DFT results

orthorhombic Pd₃Bi (Pmma, No. 51) by r²SCAN -> D_calc 12.69 g cm⁻³, energy relative to competing phases -2 meV per atom, crystal binding energy relative to isolated atoms 3.89 eV per atom, density of states at the Fermi energy 0.43 per eV per atom